Ag4RuY5 (P4/mmm) by DFT-PBEsol → compression modulus 83 GPa
In3AuTi4 (P4/mmm) by DFT-PBEsol → compression modulus 117 GPa